RbGeCl₃ (rubidium germanium chloride) (space group No. 160) was studied in PBEsol, where its net moment equals 0.0 μB per atom.
Within PBEsol, CCdZr₃ (space group No. 221) is found to have a net moment of 0.0 μB per atom.